Computed values

At the MACE-MPA-0 (machine-learned potential) level, the (10-10) face of rhombohedral Sc3O (space group R-3c) (6.4 Å thick layer) shows a surface energy of 1.32 J/m².